{"formula": "Mn6ZnGe6", "sg": "P6/mmm", "xc": "DFT-r2SCAN", "real permittivity ε′ at 633 nm": 3.3, "imaginary relative permittivity (2nk) at 633 nm": 26}
{"formula": "CuGaGeTe4", "sg": "I-4, No. 82", "xc": "r²SCAN+rVV10", "shear modulus μ [GPa]": 24.1, "elastic modulus [GPa]": 60.1, "Poisson ratio": 0.25, "calculated density [g/cc]": 5.87, "bulk modulus under hydrostatic loading [GPa]": 39.6, "universal anisotropy index A^U": 0.63}
{"formula": "LaRhAl3", "sg": "I4mm, No. 107", "xc": "DFT-r2SCAN", "calculated E_gap [eV]": 0.0}
{"formula": "Am6MoO12", "sg": "R-3, No. 148", "xc": "DFT-r2SCAN", "occupation n_2p per O atom": 4.7, "occupied O 2p band center relative to the Fermi level [eV]": -4.42}